H segregant at the Σ11 (113)[1-10] STGB in fcc Au, most stable site, one solute atom per 0.71 nm²
functional: r²SCAN
shortest H-Au distance from the solute: 1.80 Å
Bader charge of the H solute: -0.03 e
Voronoi volume of the H solute: 12.5 Å³